Calculations on NH2NH adsorbed on Rh(211) precovered with 1.7 (EtCp) per nm² (1.78 nm² cell) with RPBE//rev-vdW-DF2 (remark: the same calculation in rev-vdW-DF2 missed its lab check on clean surfaces; the clean surface was searched harder than the layer; the clean surface's cell may differ in width) yield an E_ads − E_ads(clean surface), positive if weaker of 0.11 eV.
With DFT (r2SCAN), we obtain for a Co-for-Pb substitution (Co_Pb) in PbZrO3 (PZO) (space group Pbam, #55) (4g Wyckoff position, first coordination shell of 4 oxygen atoms at an average distance of 2.50 Å) a Co–O nearest-neighbour bond length for charge +4 of 1.76 Å, a Co dopant offset from the lattice site at q = +4 of 1.85 Å, a Co–O nearest-neighbour bond length for charge +3 of 1.81 Å, a Co dopant offset from the lattice site at q = +3 of 1.88 Å, a Co–O nearest-neighbour bond length for charge +1 of 1.83 Å and a Co dopant offset from the lattice site at q = +1 of 1.31 Å.
With hybrid DFT (HSE06), we obtain for oxygen interstitial close to the amorphous ZrO2/amorphous SiO2 interface (host a-ZrO2, depth from interface 1: 0.6 Å, bonded neighbors: 2 O at q = +2, 2 Si and 1 Zr at q = -2) (remark: one site in one model; the defect moves or rebonds away from this site; its depth differs with its charge) a total spin moment in charge state -2 of 0.00 μ_B, a length of the shortest bond formed by the O atom, with Si, charge state -2 of 1.607 Å and a q_IAO(O), charge state -2 of -0.88 e.
With BEEF-vdW on rev-vdW-DF2 geometries, we obtain for an ordered monolayer of the phosphonic acid C12H27O3P (R-PO(OH)2 → RPO3H* + ½ H2, R = dodecyl) on adsorbate-free Ru(10-10) surface (surface density 4.36 molecules per nm², 1 in each cell) (remark: this kind of calculation missed its lab check; such changes were mostly too negative) a work-function modification Δϕ due to the coating of -1.34 eV.